[rSCAN] cesium chloride, (001)-oriented film, around 11 Å in thickness: ionization potential = 6.1 eV
[PBE+D3(BJ)] NaLiHg (space group P-6m2, hexagonal), Ag substituting for Li, 1-in-12 replacement: density of states within about 0.4 eV of the Fermi level = 0.444 states/eV per atom